Simulation summary

## Ti2Rh2ZnCu (C2/m)
MS2 results
remark: doubtful: it includes the strain energy of another functional's geometry
formation enthalpy: -0.5 eV per atom

## Hg4AgAl3 (P4/mmm)
PET-MAD-S 1.6 (machine-learned potential) results
formation enthalpy: 0.2 eV per atom